Au4In2Sb (P21/m), v_Au (q = 0) (7-fold site), 28-atom host supercell, chemical potentials taken from the elemental phases by PET-MAD-S 1.6 (machine-learned potential) => energy of formation 0.7 eV
Y4Ni2InSn4 (P-1), In_i (q = 0), 33-atom host supercell, chemical potentials taken from the elemental phases by SOGGA11 (remark: doubtful: it includes the strain energy of another functional's geometry) => energy of formation 2.3 eV
BaRh2B2 (I4/mmm), H_i (q = 0), 25-atom host supercell, chemical potentials taken from the elemental phases by SevenNet-l3i5 (machine-learned potential) => energy of formation -0.3 eV
ordered Ge2.5Si2.5C (P3m1), Si_C (q = 0) (4-fold site), 36-atom host supercell, chemical potentials taken from the elemental phases by DFT (r2SCAN) (remark: doubtful) => energy of formation -2.1 eV
MgCu3Zn9 (P-1), v_Cu (q = 0) (next to 2 Cu and 8 Zn), 26-atom host supercell, chemical potentials taken from the elemental phases by hybrid DFT (HSE06) (remark: doubtful: it includes the strain energy of another functional's geometry) => energy of formation 0.5 eV
LiNi2IO6 (R3), v_Ni (q = 0) (site 1 of 2), 40-atom host supercell, chemical potentials taken from the elemental phases by DFT (PBEsol) => energy of formation 1.9 eV
In3N2P (Cc), P_i (q = 0), 36-atom host supercell, chemical potentials taken from the elemental phases by hybrid DFT (HSE06) (remark: doubtful: it includes the strain energy of another functional's geometry) => energy of formation 3.0 eV
Sr2NiCu3Si2 (P3m1), Si_Cu (q = 0) (site 2 of 3), 32-atom host supercell, chemical potentials taken from the elemental phases by BEEF-vdW (remark: doubtful: it includes the strain energy of another functional's geometry) => energy of formation -0.3 eV